First-principles data

Y₃Ga₄Se (#166)
functional: DFT-r2SCAN
calculated energy gap: 0.00 eV

Cs₂KSb (#216)
functional: DFT-HSE06
calculated energy gap: 1.58 eV

Ba₇Bi₈O₂₄ (#155)
functional: DFT-r2SCAN
calculated energy gap: 0.00 eV

LaAgO₂ (#166)
functional: DFT-HSE06
calculated energy gap: 4.21 eV

Mg₃GeTe₄ (#166)
functional: DFT-HSE06
calculated energy gap: 1.13 eV

HgAl₂SnP₄ (#82)
functional: DFT-HSE06
calculated energy gap: 1.88 eV

rock-salt TlBr (#225)
functional: DD-r²SCANH with spin-orbit coupling
calculated energy gap: 3.32 eV
expt.: TlBr (CsCl type, Pm-3m): band gap 2.7 eV (approximate)

LaZn₂PN₄ (#121)
functional: DFT-HSE06
calculated energy gap: 3.21 eV

HfZr₃O₆S₂ (#54)
functional: DFT-HSE06
calculated energy gap: 2.01 eV

KBa₂CrO₄(PO₄) (#160)
functional: DFT-HSE06
calculated energy gap: 3.69 eV

Na₂MgSn (#194)
functional: DFT-HSE06
calculated energy gap: 0.27 eV

InGa3As4 (I-42m)
functional: DD-r²SCANH with spin-orbit coupling
calculated energy gap: 0.89 eV
expt.: In0.25Ga0.75As (alloy, F-43m): band gap 1.18 eV (film, strained on GaAs, optical measurement)